Calculated properties

loss of one Cl atom from adsorbed SiH2Cl2 to the surface, forming SiH2Cl* and Cl*, on Si-terminated CoSi2(111) | RPBE//rev-vdW-DF2 (remark: not checked against measurements) | ΔEr (each adsorbed species calculated separately): -0.40 eV
ionizing collision of an electron with a free TaCl(OH) molecule producing Ta(OH) + Cl⁺ + 2e | ωB97M-V//ωB97X-D3(BJ) (remark: not checked against measurements; a ground state's spin is unsure) | thermochemical threshold Eth(0 K): 18.01 eV
H2S on clean Cu(100), molecularly adsorbed at 0.99 per nm² | rev-vdW-DF2 (remark: the same calculation in r2SCAN+rVV10 missed its lab check) | binding energy to the surface (negative if bound): -0.54 eV
CF3COOH adsorbed on fluorinated monoclinic HfO2(-111), with 18.3 F per nm², coverage 0.76 per nm², intact | ωB97M-V//r2SCAN+rVV10 (remark: not checked against measurements; the surface is metastable, as it has a lower form; a bond of the surface opens) | binding energy to the surface (negative if bound): -1.21 eV